DFT results

Calculations on tetragonal MgAt2 (I-42d) with HISS yield an elastic stiffness coefficient c13 of 5.33 GPa, an elastic stiffness coefficient c33 of 10.11 GPa, an elastic stiffness coefficient c44 of 6.09 GPa, an isotropic Poisson ratio (VRH) of 0.226, a speed of sound (longitudinal, polycrystalline) of 1.314 km s⁻¹ and an aggregate shear-wave velocity VS of 0.782 km s⁻¹. Calculations on FeB-type titanium monosilicide with PET-OMat-S (machine-learned potential) yield an average volume per atom of 14.9 A^3/atom. With HISS, we obtain for trigonal FeMnCo2Ni8 (P-31m) an average DOS within approximately ±0.4 eV of the Fermi level of 0.300 states/eV per atom, a spin polarisation near the Fermi level of -35.35 % and a maximum local spin moment of 3.954 μ_B. Calculations on CoAg2Cu (P4/mmm) (on the lattice of CoPt2Cu) with r²SCAN yield an average DOS within approximately ±0.2 eV of the Fermi level of 0.377 states/eV per atom, a spin polarisation near the Fermi level of -36.09 %, an elastic stiffness coefficient c11 of 283.0 GPa, an elastic stiffness coefficient c12 of 108.7 GPa, an elastic stiffness coefficient c13 of 170.9 GPa and an elastic stiffness coefficient c33 of 209.2 GPa.